DFT results

| formula | case | functional | closest nonbonded contact between adsorbate H and surface O [Å] |
|---|---|---|---|
| MgCp2 adsorbed on bare α-quartz SiO2(0001), closed by siloxane bridges | molecularly adsorbed at 0.70 per nm² | r2SCAN+rVV10 | 2.60 |